LDA on r2SCAN+rVV10 geometries gives an isolated slab with 3 metal-atom layers built from bulk antipolar Pbca HfO2 in the (210) orientation (indexing cell: 10.0 × 5.2 × 5.0 Å, adsorbates: none) (remark: not checked against measurements) a bulk energy difference ΔE, parent phase minus monoclinic (P21/c) phase of 28.9 meV per cation.
r2SCAN+rVV10 gives a slab model of the orthorhombic Pca21 ZrO2 (011) surface (free-standing, 8 cation layers) (polar axis ∥ c, 1×2 cell (76 Å²), F⁻ added on the (+) face and O→F substitution on the (−) face, 3 each per cell) (remark: not checked against measurements) a bulk energy difference ΔE, parent phase minus monoclinic (P21/c) phase of 34.8 meV per cation.
one-shot HSE06 on r2SCAN+rVV10 orbitals and geometries predicts that a slab model of the orthorhombic Pca21 Hf0.5Zr0.5O2 (001) surface (free-standing, 6 cation layers) (polar axis c, Hf and Zr in alternate planes, with 2 × (OH⁻ added on the positive face and H⁺ added on the negative face) per 26 Å² cell, faces named by its polarization as cut) (remark: not checked against measurements) has a bulk energy difference ΔE, parent phase minus monoclinic (P21/c) phase of 66.7 meV per cation.